{"compound": "fluoroperovskite cesium calcium fluoride", "method": "hybrid DFT (HSE06)", "calculated band gap [eV]": 9.1}
{"compound": "AlRbSn₂Te₆", "space_group": "P1", "method": "r2SCAN+rVV10", "density [g/cm³]": 4.92, "energy above competing phases [meV/atom]": 20, "cohesive energy [eV/atom]": 3.14}
{"compound": "magnesium sulfide", "space_group": "Pm-3n", "expt.": "MgS (Fm-3m): formation enthalpy = -346 kJ/mol (298.15 K)", "method": "DFT (r2SCAN)", "formation energy [eV/atom]": -1.6}
{"compound": "B₄OTi₄", "space_group": "Pmmm", "system": "no spin", "method": "DFT (r2SCAN)", "shear modulus [GPa]": 168, "Young's modulus [GPa]": 408}
{"compound": "lithium antimonate", "space_group": "R-3", "method": "optB86b-vdW", "net magnetic moment [μB/atom]": 0.0}
{"compound": "As₂SSe₂", "space_group": "R-3m", "method": "r2SCAN+rVV10, harmonic", "lowest optical phonon at Γ (negative if imaginary) by r2SCAN [cm⁻¹]": 55, "highest phonon at Γ without the LO shift by r2SCAN [cm⁻¹]": 267, "lowest phonon among the waves that double the cell (negative if imaginary) by r2SCAN [cm⁻¹]": -52, "most imaginary phonon (negative, or 0 if there is none) by r2SCAN [cm⁻¹]": -52, "top of the phonon spectrum by r2SCAN [cm⁻¹]": 286}
{"compound": "GaMn₂", "space_group": "P4/nmm", "expt.": "GaMn2 (D022, I4/mmm): saturation moment per atom = 0.47 μB", "method": "DFT (r2SCAN)", "net magnetic moment [μB/atom]": 0.0}
{"compound": "In₂O₅P", "space_group": "P-1", "method": "DFT (r2SCAN)", "net magnetic moment [μB/atom]": 0.0}
{"compound": "GaHoO₃", "space_group": "Cmcm", "method": "DFT (r2SCAN)", "density [g/cm³]": 8.78}
{"compound": "SrP2O6", "space_group": "Fdd2", "expt.": "SrP2O6 (amorphous): density = 3.2 g/cm³", "method": "DFT (r2SCAN)", "density [g/cm³]": 3.06, "energy above competing phases [meV/atom]": 28, "cohesive energy [eV/atom]": 5.55}
{"compound": "Na2Li3(N3)5", "space_group": "P-1", "method": "hybrid DFT (HSE06)", "calculated least direct gap [eV]": 5.40}
{"compound": "cubic Rb2GeF6", "space_group": "Fm-3m", "method": "r2SCAN+rVV10", "density [g/cm³]": 4.02, "energy above competing phases [meV/atom]": 11, "cohesive energy [eV/atom]": 4.27}
{"compound": "Li3NbO4", "space_group": "Pmn21", "method": "hybrid DFT (HSE06)", "calculated band gap [eV]": 6.9}
{"compound": "GeMnTi", "space_group": "P-62m", "method": "DFT (r2SCAN)", "formation energy [eV/atom]": -0.6}
{"compound": "Ba₂MnO₆Re", "space_group": "Fm-3m", "method": "DFT-PBE", "calculated band gap [eV]": 0.0}
{"compound": "F₆IrRu", "space_group": "R-3", "method": "r2SCAN+rVV10", "formation energy [eV/atom]": -1.7}
{"compound": "Cs₆Pb₃Sn₄Tl₂", "space_group": "P1", "system": "no spin", "method": "DFT (r2SCAN)", "volume [Å³/atom]": 51}
{"compound": "B₂F₂HgTi₃", "space_group": "P3m1", "method": "r2SCAN+rVV10", "remark": "the magnetic order is undecided", "largest atomic moment [μB]": 0.97, "magnetisation [T]": 0.21, "size of the spin polarisation at Fermi level [%]": 28, "lead of parallel spins over the best other order [meV per magnetic atom]": 0.0}
{"compound": "Ca4FeO5", "space_group": "C2", "method": "r2SCAN+U", "density [g/cm³]": 3.79, "energy above competing phases [meV/atom]": 32}
{"compound": "CoO₆SbSr₂", "space_group": "P-1", "method": "DFT (r2SCAN)", "volume [Å³/atom]": 12}
{"compound": "CsV2Se4", "space_group": "P-1", "method": "DFT-PBE", "largest atomic moment [μB]": 1.44, "magnetisation [T]": 0.18, "lead of parallel spins over the best other order [meV per magnetic atom]": 0.0}
{"compound": "Ni₆TaTi", "space_group": "P-6m2", "method": "DFT (r2SCAN)", "bulk modulus [GPa]": 230}
{"compound": "AgBaPb", "space_group": "P6₃/mmc", "method": "DFT (r2SCAN)", "calculated band gap [eV]": 0.0}
{"compound": "LiLaO2", "space_group": "P3m1", "method": "r2SCAN+rVV10", "formation energy [eV/atom]": -2.9}
{"compound": "tapiolite iron(II) tantalate", "method": "r2SCAN+U", "calculated least direct gap [eV]": 2.14}
{"compound": "KYTe2", "space_group": "R-3m", "method": "hybrid DFT (HSE06)", "calculated least direct gap [eV]": 3.03}
{"compound": "HfMoSi", "space_group": "Pnma", "system": "no spin", "method": "DFT-PBE", "volume [Å³/atom]": 17}
{"compound": "zinc hexafluorozirconate", "space_group": "R-3", "method": "DFT (r2SCAN)", "volume [Å³/atom]": 15}
{"compound": "double perovskite Ca₂FeO₆Ta", "method": "r2SCAN+U", "volume [Å³/atom]": 12}
{"compound": "Ga₂O₈V₃", "space_group": "C2/m", "method": "r2SCAN+U", "net magnetic moment [μB/atom]": 0.0}
{"compound": "ThRhSb", "space_group": "F-43m", "method": "DFT-PBE", "formation energy [eV/atom]": -1.0}
{"compound": "Au₃Ca₂Mg", "space_group": "R-3m", "method": "DFT (r2SCAN)", "density [g/cm³]": 8.90, "energy above competing phases [meV/atom]": 113, "cohesive energy [eV/atom]": 3.35, "states at Fermi level [per eV per atom]": 0.50}